Computed values

Compound  Symmetry  Case  Theory  Remark  Result
clean (110) facet of Mo  -  reaction MoCl5 → MoCl4* + Cl* at a full inhibitor layer of pentanenitrile (bound by BuCN → C5H8N* + ½ H2; 2.6 per nm²), less one molecule per cell,, 1.54 nm² cell, gas at 10 Pa  transition-state theory on r2SCAN+rVV10  not checked against measurements; the product can fall back, so it assumes a further step that takes 1 s; with estimated vibrations  log10 of the net rate per site in s⁻¹, ignoring competing reactions (250 °C) 0.6; log10 of the net rate per site in s⁻¹, ignoring competing reactions (400 °C) 0.5; log10 of the net rate per site in s⁻¹, ignoring competing reactions (550 °C) 0.4
gas-phase electron-impact dissociative ionization AlCl(OH)2 + e⁻ → OH⁺ + AlCl(OH) + 2e⁻  -  -  PBE0-D3(BJ)//ωB97X-D3(BJ)  not checked against measurements  thermochemical threshold energy at 0 K 18.17 eV
Hf–O bond cleavage by F⁻ in the hafnium silicate cluster model HfF3-OSi(OH)3 in aqueous solution  -  3 further explicit waters, etchant at 1 mol/L, a path on which the metal first binds the new group  PBE0-D3(BJ)/SMD//B3LYP-D4  this method missed its lab check; rough, as its top isn't a saddle; the metal has fewer neighbors than in many solids, so may react far more easily than its film; the metal may hold too few waters; ωB97M-V's barriers on metals are below measured ones; forms with a further bridge, which can be much lower, were left out  Gibbs energy barrier at 25 °C (largest rise from the reactants or any minimum reached first) 50.0 kJ/mol; log10 of the Eyring rate per bond in s⁻¹ (25 °C, 1 mol/L of etchant) 4.0
ZrAl3(001) slab  I4/mmm  outer planes as cut: Al2/Al/Zr/Al2 at depths of 0.0/2.2/2.3/4.3 Å, axes: 4.0 × 4.0 × 17.3 Å  rev-vdW-DF2  not checked against measurements  surface energy (at mid-range chemical potentials) 1.56 J/m²; surface energy (Al-poor limit) 1.74 J/m²; surface energy (Al-rich limit) 1.38 J/m²
cubic diamond (C)  -  palladium substitutional (Pd_{C}), charge -1, 3 unpaired electrons  r2SCAN + T-matrix  not checked against measurements; leaves out scattering by the defect's spin or reorientation  resonant phonon-scattering frequency 5.6 THz
Sc3P2  Pnma  r2SCAN structure, axes b < a < c  HSE06  -  product ρλ of resistivity and mean free path (constant mean free path, along a) 62.0 ×10⁻¹⁶ Ω m²; product ρλ of resistivity and mean free path (constant mean free path, along b) 16.3 ×10⁻¹⁶ Ω m²; product ρλ of resistivity and mean free path (constant mean free path, along c) 58.5 ×10⁻¹⁶ Ω m²; product ρλ of resistivity and mean free path (constant mean free path, from the conductivity's mean over directions) 31.7 ×10⁻¹⁶ Ω m²
AlN  P63mc  inclusion of four cubically stacked layers on (0001), both faces together  HSE06 on r2SCAN geometries  not checked against measurements  fault energy 464 mJ/m²
a Ge dangling bond (backed by three Si) near the interface of SiO2 on relaxed Si0.75Ge0.25(001)  -  0.5 Å into the Si0.75Ge0.25 from interface 2, total charge 0, reaction: Ge• + H2 → Ge-H + H  r2SCAN+rVV10  one path at one site in one model; the end was held apart, and is no minimum; the same calculation in HSE06 missed its lab check  reaction energy (final less initial state) 1.41 eV
In-Ga-Zn oxide (amorphous, 2:1:1 metal atomic ratio)  -  In atom (neighbours O at 2.05, 2.13, 2.26, 2.28 and 2.40 Å; H at 1.83 Å; nearest metal Ga at 3.05 Å; 1.83 Å from the defect) at an O vacancy holding one H (charge +1; as H on metal; the missing O was bonded to 3 In and 1 Zn; nearest metals In at 1.9 Å, In at 2.2 Å, In at 2.3 Å, Ga at 3.5 Å and Zn at 3.5 Å)  r2SCAN ΔSCF  not checked against measurements; a learned potential made the glass; includes a lasting rearrangement of the glass; without the cell's charged background, about 0.2 eV higher per unit of positive charge  core-level In 3d binding-energy shift (relative to its element's mean in the defect-free film) 0.19 eV
ZnTe  F-43m  coherent twin boundary on (111), a rotation twin, under 3% compressive strain along the plane's normal, counting the work against that constant stress  r²SCAN  -  expansion normal to the fault 0.025 Å; step in an electron's potential energy across the fault (going towards the cation face) -0.013 eV
4H-SiC  P63mc  interstitial Ti, 4H polytype, charge 0, spin 1, about Cs symmetry  PBEsol on HSE06 geometries  the ground state is unsure  net spin on all the C atoms 0.57 electrons; net spin on all the Si atoms 0.57 electrons; net spin on all the Ti atoms 0.86 electrons
β-Si3N4(0001) functionalized with NH2 at 6.0/nm² and NH at 6.0/nm²  -  loss peak (mostly the bend of NH bonded to two Si) in the infrared difference spectrum (after less before, reacting groups only, field normal to the surface, 20 cm-1 line width) of the step N-H* + SiMe2(NMe2)2 → N-SiMe2(NMe2)* + HNMe2, 1.5 nm² cell  r2SCAN+rVV10  not checked against measurements; the product may have lower forms  infrared intensity lost (per cell, as that of one line of the same height) 9.1 km/mol